[rev-vdW-DF2//r2SCAN+rVV10] OH-covered amorphous SiO2 (4.1 nm⁻²), etch step (*O)SiF3 + HF(g) + NH3(g) → *OH + NH3(g) + SiF4(g) (HF breaking the last Si-O back bond, with NH3 as the proton's relay; once the site has reacted with 1 HF), Si site with initial d(Si–F) = 1.56, 1.57, 1.57 Å and d(Si–O) = 1.59 Å, 1.45 nm² supercell (remark: r2SCAN+rVV10 missed its lab check on barriers; a barrierless path may exist; a higher saddle may lie on the way; one patch of a glass that a learned potential made; one site of one small amorphous model; the product is barely a minimum; the saddle covers only a later part of the step; the saddle covers only part of the step; the surface is metastable, as it has a lower form): reverse reaction barrier with the products still adsorbed = 0.01 eV